r2SCAN gives Ni4Zn9 (I-43m, cubic) an average Bader charge of Ni of -0.27 e and an average Bader charge of Zn of 0.12 e.
r2SCAN predicts that RbNaTl4 (P6/mmm, hexagonal) has an average Bader charge of Rb of 0.74 e, an average Bader charge of Na of 0.81 e and an average Bader charge of Tl of -0.39 e.
r2SCAN gives Zr2Zn3Al (Pmm2, orthorhombic) an average Bader charge of Zr of 1.31 e, an average Bader charge of Zn of -0.96 e and an average Bader charge of Al of 0.27 e.
r2SCAN+U gives BaCoO3 (Cmcm) an average Bader charge of Ba of 1.64 e, an average Bader charge of Co of 1.62 e and an average Bader charge of O of -1.09 e.
r2SCAN+U predicts that FeTi2O5 (C2/c, monoclinic) has an average Bader charge of Fe of 1.53 e, an average Bader charge of Ti of 2.37 e and an average Bader charge of O of -1.25 e.
r2SCAN gives K2BaRuO4 (I-4m2, tetragonal) an average Bader charge of K of 0.82 e, an average Bader charge of Ba of 1.58 e, an average Bader charge of Ru of 1.44 e and an average Bader charge of O of -1.17 e.
r2SCAN gives Mo2Al13 (P-1, triclinic) an average Bader charge of Mo of -2.21 e and an average Bader charge of Al of 0.34 e.
r2SCAN predicts that Cu8ZnAl4 (Pmm2, orthorhombic) has an average Bader charge of Cu of -0.76 e, an average Bader charge of Zn of 0.03 e and an average Bader charge of Al of 1.52 e.
r2SCAN gives Y6PtS5 (C2/m, monoclinic) an average Bader charge of Y of 1.78 e, an average Bader charge of Pt of -2.48 e and an average Bader charge of S of -1.64 e.
r2SCAN gives Sr5In5Sn (P-6m2, hexagonal) an average Bader charge of Sr of 1.28 e, an average Bader charge of In of -0.81 e and an average Bader charge of Sn of -2.33 e.
r2SCAN gives NbNiRu (Amm2, orthorhombic) an average Bader charge of Nb of 1.17 e, an average Bader charge of Ni of -0.46 e and an average Bader charge of Ru of -0.71 e.
r2SCAN+rVV10 predicts that Hg2Tl6Te3 (P-1, triclinic) has an average Bader charge of Hg of -0.12 e, an average Bader charge of Tl of 0.37 e and an average Bader charge of Te of -0.65 e.
r2SCAN gives Sr5Zn (P4/mmm) an average Bader charge of Sr of 0.36 e and an average Bader charge of Zn of -1.80 e.
r2SCAN+U predicts that cubic double perovskite Sr2NiWO6 has an average Bader charge of Sr of 1.65 e, an average Bader charge of Ni of 1.39 e, an average Bader charge of W of 3.17 e and an average Bader charge of O of -1.31 e.
r2SCAN predicts that Cs2SrMgF6 (P4/mmm, tetragonal) has an average Bader charge of Cs of 0.91 e, an average Bader charge of Sr of 1.69 e, an average Bader charge of Mg of 1.80 e and an average Bader charge of F of -0.88 e.
r2SCAN predicts that Y3Pd2Zn (P4/mmm, tetragonal) has an average Bader charge of Y of 1.59 e, an average Bader charge of Pd of -1.72 e and an average Bader charge of Zn of -1.34 e.